Computed values

When ScAsO4 [Cmcm] is calculated with DFT-r2SCAN, the energy of formation is -2.43 eV per atom.

We ran DFT-r2SCAN on Nb15Si4N21 [P-6m2] and found that its energy of formation is -1.28 eV per atom.